Computed values

At the MACE-MPA-0 (machine-learned potential) level, HfMo2Pt2Ti3 (I4mm) shows a volume of 16 Å³ per atom.